* Zr₂Ni₂In (Cmmm), (110) surface plane, thickness t = 15.0 Å: hybrid DFT (HSE06) calculated bandgap 0.00 eV
* Y₂AgCu₄Ga₃ (C222), substitutional Si on the Ga site (4-fold site), 1 out of 9: DFT (PBEsol) substitution energy -0.09 eV
* In₂Ga₂AlSb₅ (I4̄m2), (100) surface plane, thickness t = 4.4 Å: hybrid DFT (HSE06) calculated bandgap 1.45 eV
* ScPdGa (P6̄m2), (112̄0) surface plane, thickness t = 10.9 Å: DFT (r2SCAN) average nearest-neighbor distance 2.625 Å, z_max − z_min of the slab's atomic positions 9.106 Å, shortest interatomic contact 2.481 Å